DFT results

Crystal, Case, Functional, Remark, Minimum Ga–F interatomic distance in charge state +1 [angstrom], off-centre displacement of the Ga atom at charge +1 [angstrom], Minimum Ga–F interatomic distance in charge state -1 [angstrom], off-centre displacement of the Ga atom at charge -1 [angstrom], Minimum Ga–F interatomic distance in charge state -4 [angstrom], off-centre displacement of the Ga atom at charge -4 [angstrom]
fluorite CaF₂, point defect Ga(Ca), HSE06, this charge state isn't settled, 1.85, 0.01, 2.54, 0.01, 2.46, 1.00